Simulation summary

Within GW (G0W0@r2SCAN), LiBS2O8 in P-4 is found to have a calculated electronic band gap of 10.79 eV.
Within r2SCAN+rVV10, KTl2HgI5 (potassium thallium mercury iodide) in #36 is found to have a V/N of 42.0 Å³/atom.
Within HSE06, NaBC2O6 in #5 is found to have a calculated direct band gap of 8.21 eV.
Within r2SCAN, FeAg7O2 (iron silver oxide) in #166 is found to have a maximum atomic magnetic moment μ_max of 3.78 Bohr magnetons, a magnetization of 0.00 T, an abs(P(E_F)) of 0.0 % and a ferromagnetic stabilization energy relative to the lowest competing magnetic order of -72 meV per magnetic atom.